(010)-oriented Y3Ru2Ge4 surface [C2/m], 8.6 Å thick film by r²SCAN -> specific surface energy 1.58 J/m2
(110)-oriented W5Ir4Ni surface [P4/mmm], 3.9 Å thick film by HSE (remark: doubtful: it includes the strain energy of another functional's geometry) -> specific surface energy 3.40 J/m2
(11-20)-oriented LuLaO2 surface [R-3m], 6.7 Å thick film by WC (remark: doubtful: it includes the strain energy of another functional's geometry) -> specific surface energy 1.74 J/m2
NbCoGe [F-43m], (110) surface, 18.0 Å film by r²SCAN -> specific surface energy 2.66 J/m2
Cu3Nb2O8 [P-1], (001) surface, 11.5 Å film by r²SCAN (remark: not the ground state) -> specific surface energy 1.01 J/m2
(11-20)-oriented Pb2CdSe2Te surface [P-3m1], 8.6 Å thick film by r²SCAN -> specific surface energy 0.23 J/m2
(001)-oriented Hf2TiO6 surface [P42/mnm], 9.4 Å thick film by r²SCAN -> specific surface energy 2.02 J/m2
(010)-oriented ordered AgTe0.5SSe0.5 surface [Cmc21], 12.6 Å thick film by LDA (remark: doubtful: it includes the strain energy of another functional's geometry) -> specific surface energy 0.07 J/m2
(101)-oriented Sc3ZrPd2 surface [P4/mmm], 12.6 Å thick film by PET-OMat-S (machine-learned potential) -> specific surface energy 1.36 J/m2
(010)-oriented RhSbO4 surface [P21/c], 6.9 Å thick film by MS-PBEl (remark: doubtful: it includes the strain energy of another functional's geometry) -> specific surface energy 1.21 J/m2
(001)-oriented Co8Cu surface [I4/mmm], 5.2 Å thick film by r²SCAN -> specific surface energy 2.41 J/m2
ZrTiSn [P4/nmm], (001) surface, 7.7 Å film by GGA-PBEsol -> specific surface energy 1.40 J/m2
(100)-oriented ordered In0.75Ga0.25P surface [I-42m], 5.8 Å thick film by r²SCAN+D3(BJ)-ATM -> specific surface energy 1.05 J/m2
(10-10)-oriented Mg2YPd4Al surface [R-3m], 3.9 Å thick film by GGA-PBEsol -> specific surface energy 1.39 J/m2
(100)-oriented ordered Cs0.5Rb0.5HCl2 surface [I422], 3.6 Å thick film by r²SCAN -> specific surface energy 0.15 J/m2
MgY3Pd2CuAl2 [Amm2], (110) surface, 7.5 Å film by PET-MAD-S 1.6 (machine-learned potential) -> specific surface energy 1.49 J/m2